Simulation summary

Calculations on the (11-20) HgZnSe2 surface (No. 156) (film 8.3 angstroms in thickness) with DFT (LDA) yield a CBM depth below vacuum of 4.73 eV.